## baddeleyite-type HfO₂, defect pair of substitutional silicon on the hafnium site and substitutional silicon on the hafnium site, charge +1, spin 1/2, about C1 symmetry, nucleus: Hf with 7 O at 2.01 to 2.27 Å, 2.27 Å from the atom with the most spin
r²SCAN on HSE06 geometries results
net spin on the atom (in its Voronoi cell): -0.012 electrons